We ran r2SCAN meta-GGA on Ba3Au2Ge4 (001) (C2/m) (9.0 Å thick) and found that its electronic density of states near the Fermi level (within about 0.2 eV) is 0.653 states/eV per atom.
We ran DFT-LDA on the neutral V_Te defect (site 2 of 3) in Pb3Zn2S2Te3 (Cm) (30 atoms per supercell, pure elements as reference) (remark: doubtful: it includes the strain energy of another functional's geometry) and found that its defect formation enthalpy ΔH_f is 1.83 eV.
We ran PET-OMat-S (machine-learned potential) on RhCo (I41/amd) and found that its elastic modulus C44 is 155.6 GPa, its Poisson's ratio (Voigt–Reuss–Hill average) is -0.022, its longitudinal sound speed in the polycrystalline material is 4.473 km s⁻¹, its polycrystalline transverse sound velocity is 3.196 km s⁻¹ and its Debye temperature derived from elastic moduli is 445.9 K.
We ran SevenNet-0 (machine-learned potential) on Sc8Fe3RuPd4 (I4/mmm) and found that its B_0 is 124 GPa.
When GaSn2Bi (110) (I-42d) (6.8 Å thick) is calculated with mBEEF, the electronic density of states near the Fermi level (within about 0.2 eV) is 0.226 states/eV per atom.
We ran r2SCAN meta-GGA on the neutral Ru_Nb defect in TiNbRu6 (P4/mmm) (supercell of 32 atoms) and found that its average outward breathing displacement of the defect's nearest neighbours is -0.065 angstrom and its maximum host-atom displacement is 0.104 angstrom.
We ran HSE06 hybrid DFT on the (11-20) surface of Cr2RhN (R3m) (8.0 Å film) and found that its work function Φ is 4.21 eV.
When W3B (010) (Cmcm) (13.8 Å thick) is calculated with r2SCAN meta-GGA, the average nearest-neighbor distance is 2.319 angstrom, the geometric slab thickness excluding atomic radii is 12.26 angstrom and the minimum atomic pair distance r_min is 2.258 angstrom.
When BiAs3Se6 (010) (P21/m) (7.7 Å thick) is calculated with WC (remark: doubtful: it includes the strain energy of another functional's geometry), the surface energy is 0.43 J m-2.
When IrCo2Cu2Al5 (C2/m) is calculated with SevenNet-0 (machine-learned potential), the volume per atom is 13.7 Å³ per atom.
When the As_S defect (next to 3 Re) in Re3SnS4Te4 (R3m) (1 in every 16 substituted) is calculated with rev-vdW-DF2, the electronic density of states near the Fermi level (within about 0.4 eV) is 0.426 states/eV per atom.
When a two-dimensional (2D) nanosheet of Hf2Zr3Se4Te6 (Cm) (layer count 1) is calculated with rVV10, the formation enthalpy is -0.89 eV per atom.